{"formula": "SrAgTeF", "sg": "P4/nmm", "case": "(100) surface, 4.3 Å film", "xc": "HSE", "electron affinity χ [eV]": 2.8}
{"formula": "In5GaTeSe5", "sg": "Cm", "case": "sheet, 2 layers", "xc": "HSE06+D3", "remark": "doubtful", "electron affinity χ [eV]": 4.2}
{"formula": "MgGa2SiN4(1 0 0) surface", "sg": "#121", "case": "d_slab = 11.4 Å", "xc": "HSE", "electron affinity χ [eV]": 5.5}
{"formula": "strontium calcium sulfide SrCa4S5", "sg": "#12", "case": "(1 0 0) surface plane, d_slab = 11.6 Å", "xc": "HSE", "electron affinity χ [eV]": 2.8}
{"formula": "Ga2Al3AsSb4(0 1 0) surface", "sg": "#8", "case": "d_slab = 6.4 Å", "xc": "HSE", "electron affinity χ [eV]": 4.7}
{"formula": "indium gallium antimonide InGaSb2", "sg": "#26", "case": "(0 1 0) surface plane, d_slab = 7.7 Å", "xc": "MS0", "electron affinity χ [eV]": 4.0}
{"formula": "ZnGaNO(0 1 0) surface", "sg": "#26", "case": "d_slab = 11.2 Å", "xc": "GGA-PBEsol", "electron affinity χ [eV]": 4.8}
{"formula": "AgBGeO4(1 0 0) surface", "sg": "#82", "case": "d_slab = 9.7 Å", "xc": "HLE17", "electron affinity χ [eV]": 4.4}